* intermetallic Mg2ScPd9 in R-3m: PET-OMat-S (machine-learned potential) average volume per atom 17.4 A^3/atom